ordered Hf0.5Zr0.5O2 (Pc, monoclinic), Hf-site Ti paired with O-site C, orthorhombic (polar), (001) planes occupied alternately by Hf and Zr, defect charge -2, O site with CN = 4, C1 local symmetry | r²SCAN | C–Ti bond length at the defect 1.876 angstrom | total spin moment m_spin 0 μ_B